Calculated properties

Within PBEsol, a neutral Nb_Li center (site 1 of 2) in rhombohedral ordered LiTa0.5Nb0.5O3 [R3, #146] (40-atom simulation cell) is found to have a mean outward shift of the defect site's first shell of neighbours of -0.008 Å and a largest shift of a host atom of 0.218 Å.
A neutral V_Y center in C15 YIr2 (24-atom simulation cell) was studied in PBEsol, where its mean outward shift of the defect site's first shell of neighbours equals -0.043 Å and its largest shift of a host atom equals 0.323 Å.
A neutral V_Sn center (7-fold site) in rhombohedral Ni3PSn2Cl [R3m, #160] (28-atom simulation cell) was studied in PBE, where its mean outward shift of the defect site's first shell of neighbours equals 0.135 Å and its largest shift of a host atom equals 0.156 Å.
A neutral Ge-on-Si antisite in GeSiO4 [C2221] (24-atom cell) was studied in PBEsol, where its mean outward shift of the defect site's first shell of neighbours equals 0.121 Å and its largest shift of a host atom equals 0.138 Å.
Within PBE, a neutral In_Sb center (site 1 of 6) in trigonal InGaAl4Sb6 [P3m1, #156] (36-atom simulation cell) is found to have a mean outward shift of the defect site's first shell of neighbours of -0.021 Å and a largest shift of a host atom of 0.059 Å.
A neutral V_Ta center in hexagonal ZrTaN2 [P-6m2, #187] (36-atom simulation cell) was studied in PBEsol, where its mean outward shift of the defect site's first shell of neighbours equals 0.115 Å and its largest shift of a host atom equals 0.135 Å.
A neutral V_Ni center (next to 4 Fe, 4 Ni and 4 Pt) in tetragonal Fe2Pt3Ni3 [P-4m2, #115] (32-atom simulation cell) was studied in PBE, where its mean outward shift of the defect site's first shell of neighbours equals -0.018 Å and its largest shift of a host atom equals 0.044 Å.
A neutral V_Ag center in orthorhombic SrAg2 [Imma, #74] (24-atom simulation cell) was studied in PBEsol, where its mean outward shift of the defect site's first shell of neighbours equals 0.000 Å and its largest shift of a host atom equals 0.105 Å.
A neutral V_Ge center (next to 4 Ge) in trigonal ordered Si0.5Ge0.5 [P3m1, #156] (24-atom simulation cell) was studied in PBE, where its mean outward shift of the defect site's first shell of neighbours equals -0.239 Å and its largest shift of a host atom equals 0.328 Å.
A neutral V_Te center in rhombohedral Cu3TeS3Cl [R3m, #160] (32-atom simulation cell) was studied in r2SCAN, where its mean outward shift of the defect site's first shell of neighbours equals -0.207 Å and its largest shift of a host atom equals 0.536 Å.
A neutral V_Sn center in Zr2CSn MAX phase [P63/mmc, #194] (32-atom simulation cell) was studied in r2SCAN, where its mean outward shift of the defect site's first shell of neighbours equals -0.009 Å and its largest shift of a host atom equals 0.061 Å.
Within PBE, a neutral Ag vacancy in AgI [I-4m2] (under +3% of biaxial strain in the (001) plane, 32-atom cell) is found to have a mean outward shift of the defect site's first shell of neighbours of -0.016 Å and a largest shift of a host atom of 0.082 Å.